Compound  Case  Functional  Remark  ΔE<sub>el</sub>(separated reactants → product complex) [kJ mol⁻¹]
Ge-O bond breaking by H<sub>2</sub>PO<sub>4</sub>⁻(aq) in GeO<sub>2</sub> modeled as a Ge(OH)<sub>3</sub>-OGe(OH)<sub>3</sub> cluster  associative attack at 1 molar etchant, with 3 more water molecules included explicitly  ωB97M-V/SMD//B3LYP-D4  this method missed its lab check  -80.2
aqueous cleavage of the Si-P bond of SiH2(OH)-PH2 (a cluster model of phosphorus-doped silicon) by F⁻  associative attack at 1 molar etchant, with 3 more water molecules included explicitly  ωB97M-V/SMD//B3LYP-D4  this method missed its lab check  -96.0
Si–O bond cleavage at SiF<sub>2</sub>-O in the SiF<sub>2</sub>O(SiH<sub>2</sub>O) ring (a cluster model of strained SiO<sub>2</sub>) by HF in aqueous solution  associative attack at 1 molar etchant, with 3 more water molecules included explicitly  ωB97M-V/SMD//B3LYP-D4  this method missed its lab check  -162.9
aqueous Si-O scission with the HF/H<sub>3</sub>O⁺ pair as the etchant (SiF<sub>3</sub>-OSiH<sub>3</sub> cluster for SiO<sub>2</sub>)  3 additional explicit water molecules, 1 M preassociated etchant, associative pathway  ωB97M-V/SMD//B3LYP-D4  this method missed its lab check  -43.6
the aqueous cleavage of the Ge-O bond of Ge(OH)3-OSiH3 (a cluster model of SiGe's oxide) by H3PO4  3 further explicit waters, etchant at 1 mol/L, associative path  ωB97M-V/SMD//B3LYP-D4  this method missed its lab check  -52.7
aqueous cleavage of the Si-Si bond of Si(SiH3)(CH3)(OH)-SiH3 (a cluster model of silicon with carbon) by OH⁻  associative attack at 1 molar etchant, with 3 more water molecules included explicitly  ωB97M-V/SMD//B3LYP-D4  this method missed its lab check  -163.1
the aqueous cleavage of the Si-O bond of Si(OH)3-OCH3 (a cluster model of deposited SiO2) by HF  3 further explicit waters, etchant at 1 mol/L, associative path  ωB97M-V/SMD//B3LYP-D4  this method missed its lab check  -65.8
Si–N bond cleavage by F⁻ in the silicon nitride cluster model Si(NHSiH<sub>3</sub>)(NH<sub>2</sub>)<sub>2</sub>-NH<sub>2</sub> in aqueous solution  associative attack at 1 molar etchant, with 3 more water molecules included explicitly  ωB97M-V/SMD//B3LYP-D4  this method missed its lab check  -80.8